Within HSE06, B$_{i}$ in low quartz (silicon dioxide) (charge +2, spin 1/2, about C1 symmetry, nucleus: O with 2 Si at 1.61 to 1.62 Å, 3.14 Å from the atom with the most spin) (remark: this charge is never the stable one) is found to have an isotropic hyperfine interaction with the oxygen-17 nucleus of -15.7 MHz, an anisotropic ¹⁷O hyperfine coupling constant b (A∥ = a + 2b) of -2.11 MHz, a quadrupolar coupling constant χ of oxygen-17 of -5.35 MHz, a η of 0.27, a Voronoi spin population of the atom of 0.023 electrons and a l = 0 projected spin population in the atom's PAW sphere of 0.002 electrons.